Calculated properties

compound & system & functional & remark & binding energy of occupied level 8 (counted from the highest, with levels of like energy grouped) [eV] & binding energy of occupied level 9 (counted from the highest, with levels of like energy grouped) [eV] & binding energy of occupied level 10 (counted from the highest, with levels of like energy grouped) [eV] & binding energy of occupied level 11 (counted from the highest, with levels of like energy grouped) [eV] & binding energy of occupied level 12 (counted from the highest, with levels of like energy grouped) [eV] \\
\hline
gaseous AlH2(iPr) & name: dihydrido(isopropyl)aluminium & G0W0@ωB97X-D3(BJ)//ωB97X-D3(BJ) & not checked against measurements & 15.3 & 15.6 & 19.1 & 22.3 & 24.6 \\